Calculated properties

Formula; Case; Method; Remark; Hf 4f7/2 binding energy (referenced to the vacuum level of the adsorbate-free surface, calibrated to one measured line) [eV]
amorphous HfO2 with 6.7 OH per nm²; "surface Hf atom (bonded to 6 O, and to F of the adsorbate; 3.3 Å below the adsorbate-free surface's top heavy atom) beside intact adsorbed CH3F, coverage 0.84 per nm²"; r²SCAN ΔSCF on r²SCAN+rVV10 geometries; "its lab check passed, but had no case like this; one small patch, and a learned potential made the glass; its calibration, in a metal, may not carry over; less sure for a transition metal in a compound"; 20.85